1. Rb2PbRhCl8 (P-1): r²SCAN+rVV10 VB1–VB2 splitting in the spin channel of the VBM 0.18 eV
2. orthorhombic Au1 Cu1 In2 (Amm2, orthorhombic): r2SCAN meta-GGA Cu 3d PDOS per atom integrated over occupied states 9.7, occupied Cu 3d band center relative to the Fermi level -3.02 eV, Au 5d PDOS per atom integrated over occupied states 9.6, occupied Au 5d band center relative to the Fermi level -5.21 eV, In 5s PDOS per atom integrated over occupied states 1.3, occupied In 5s band center relative to the Fermi level -5.16 eV
3. orthorhombic Cs1 In1 Rb2 Sb2 (Ibam, orthorhombic): r²SCAN+rVV10 computed band gap 0.8 eV
4. tetragonal Ac1 Ge1 N5 Th2 (I4/mcm, tetragonal): r2SCAN meta-GGA minimum Ge–N interatomic distance 1.87 angstrom, minimum Th–N interatomic distance 2.35 angstrom, minimum Ac–N interatomic distance 2.87 angstrom
5. monoclinic Gd1 Lu3 S6 (P2_1/m, monoclinic): HSE06 hybrid DFT computed Eg (direct) 1.77 eV
6. tetragonal Al1 Pt2 Ta1 (P4/mmm, tetragonal): r2SCAN meta-GGA reflectance at 450 nm 42 %, reflectance at 550 nm 47 %, reflectance at 633 nm 55 %, reflectance at 650 nm 58 %
7. orthorhombic Cu1 P1 Pt1 Se2 (Cmc2_1, orthorhombic): r2SCAN meta-GGA shear modulus of elasticity 44.4 GPa, Young's modulus 118 GPa, ν 0.33, ρ_calc 8.03 g cm⁻³, bulk modulus (K) 114 GPa, elastic anisotropy (universal index) 0.87
8. tetragonal Co1 Pd8 (I4/mmm, tetragonal): r2SCAN meta-GGA unscreened plasma energy of the conduction electrons 5.88 eV, energy of the lowest-lying plasmon 7.87 eV, plasmonic quality factor −ε1/ε2 at 633 nm 0.76, solar absorptance αs (opaque) 26 %, light transmittance τv of a 10 nm layer 21 %, width of the energy range where the principal components of Re ε differ in sign 0.00 eV
9. hexagonal Ga1 La2 Ni3 (P6_3/mmc, hexagonal): r2SCAN meta-GGA net magnetization 0.0 μB/atom
10. tetragonal O7 Pu1 Rb2 Ta2 (I4/mmm, tetragonal): r²SCAN+U on-site magnetic moment m_Pu 5.04 Bohr magnetons
11. monoclinic Mg3 Pd7 Si4 (C2/m, monoclinic): r2SCAN meta-GGA Pd 4d PDOS at EF (states/eV/Pd atom) 0.18, Si 3p PDOS at EF (states/eV/Si atom) 0.48
12. monoclinic Ag1 Rb1 Te3 Zr1 (P2_1/m, monoclinic): r²SCAN+SOC valence-band spin splitting 0.00 meV, valence-band spin-splitting coefficient α 0.00 eV Å, conduction band spin-splitting energy 0.00 meV, SOC-induced spin-splitting parameter α (conduction band) 0.00 eV Å
13. monoclinic F6 Mn1 Tl1 V1 (C2, monoclinic): HSE06 hybrid DFT computed Eg (direct) 3.50 eV, computed Eg^SOC 3.49 eV
14. CrTaNbO6 (P42nm): r²SCAN+U VB1–VB2 splitting in the spin channel of the VBM 0.03 eV
15. tetragonal Al1 Co1 V2 (I4/mmm, tetragonal): r2SCAN meta-GGA D(EF) 0.63 per eV per atom
16. La2Ti2O7 (Cmc21): r²SCAN shifted to the HSE06 gap long-wavelength refractive index 2.18, optical permittivity ε_opt 4.73, 589 nm refractive index 2.23, birefringence Δn at long wavelengths 0.030, birefringence Δn at 589 nm 0.033, Abbe's number 28
17. trigonal Cl6 Ga1 Na1 U1 (P-31c, trigonal): r²SCAN+U minimum U–Cl interatomic distance 2.64 angstrom, minimum Na–Cl interatomic distance 2.80 angstrom, minimum Ga–Cl interatomic distance 3.02 angstrom
18. monoclinic KC6OF5·2H2O (C2/c, monoclinic): r²SCAN+rVV10 stiffness matrix element C11 33.8 GPa, stiffness matrix element C12 21.6 GPa, stiffness matrix element C13 15.4 GPa, stiffness matrix element C22 35.8 GPa, stiffness matrix element C23 17.0 GPa, stiffness matrix element C33 31.3 GPa
19. C7H13N3O5 (P21): r²SCAN+rVV10 conduction-band effective mass along b 6.6 m_0, electron effective mass along the a axis 20 m_0
20. cubic Br6 Eu1 Li1 Rb2 (Fm-3m, cubic), 151Eu Mössbauer spectroscopy: r²SCAN+rVV10 δIS (Eu, rel. to EuF3) -1.0 mm/s
21. tetragonal N1 Rh1 Sr2 Zn1 (P4/mmm, tetragonal): r2SCAN meta-GGA stiffness matrix element C11 113 GPa, stiffness matrix element C12 15.5 GPa, stiffness matrix element C13 34.3 GPa, stiffness matrix element C33 274 GPa, stiffness matrix element C44 29.6 GPa, stiffness matrix element C66 15.9 GPa
22. half-Heusler ScNiBi (F-43m): r2SCAN meta-GGA energy above hull (E_hull) 0.0 meV per atom, E_coh per atom 4.36 eV/atom, ρ_calc 8.67 g cm⁻³, ΔHf (incl. SOC) -0.660 eV/atom
23. rhombohedral Cl8 Pb1 Rb3 Tl3 (R-3m, rhombohedral): r²SCAN shifted to the HSE06 gap+SOC long-wavelength refractive index 1.80, optical permittivity ε_opt 3.24, 589 nm refractive index 1.85, birefringence Δn at long wavelengths 0.012, birefringence Δn at 589 nm 0.015, Abbe's number 22
24. orthorhombic Al2 Ba3 (Cmmm, orthorhombic): r2SCAN meta-GGA unscreened plasma energy of the conduction electrons 2.27 eV, smallest principal Drude plasma energy ħω_p 1.89 eV, energy of the lowest-lying plasmon 8.51 eV, plasmonic quality factor −ε1/ε2 at 633 nm 0.22, solar absorptance αs (opaque) 49 %, light transmittance τv of a 10 nm layer 41 %